Q: What does PBEsol+DMFT give for TiZr$_{2}$Se$_{3}$Te$_{3}$ (P3m1)?
A: The largest lasting magnetic moment of any d shell in the paramagnetic regime is 0.095 Bohr magnetons, the instantaneous d-shell moment (maximum over sites) is 1.520 Bohr magnetons and the quasi-particle mass in units of the bare band mass is 1.074.